Computed values

LuGaSe2 (R-3m) by PBEsol → wavenumber of the lowest-lying optical phonon at the Brillouin zone centre (negative if imaginary) 66.00 cm⁻¹
Cs₂GeF₂Cl₄ (#139), at 3 GPa by r²SCAN → wavenumber of the lowest-lying optical phonon at the Brillouin zone centre (negative if imaginary) 11.07 cm⁻¹, mean electronic dielectric constant ε∞ 2.744, zero-frequency electronic refractive index (directional average) 1.656, ne − no -0.067
SrCo2Ge2 (I4/mmm) by SevenNet-l3i5 (machine-learned potential) → wavenumber of the lowest-lying optical phonon at the Brillouin zone centre (negative if imaginary) 119.0 cm⁻¹
PtBa₃O₄ (#139), +0.5% biaxial strain in the (001) plane by HSE06 → wavenumber of the lowest-lying optical phonon at the Brillouin zone centre (negative if imaginary) 22.14 cm⁻¹